Formula & Symmetry & System & Functional & E_form [eV atom⁻¹] & lab value \\
\hline
Mn3AlC & Pm-3m & - & r²SCAN & -0.18 & - \\
TlPaO3 & Fd-3m & - & r²SCAN & -2.92 & - \\
CeNi4Ga & Cmmm, orthorhombic & - & r²SCAN & -0.44 & - \\
Zn4CoO5 & P3m1, trigonal & - & r2SCAN+U & -1.61 & - \\
YMn8Fe4 & Cm, monoclinic & - & r²SCAN & 0.03 & - \\
Ta4NbRe3 & Pmmm, orthorhombic & - & r²SCAN & -0.40 & - \\
CaLa2O & R-3m, rhombohedral & spin-restricted & r²SCAN & -1.38 & - \\
cubic BaMoO3 & - & - & r²SCAN & -2.64 & formation enthalpy = -1234 kJ/mol \\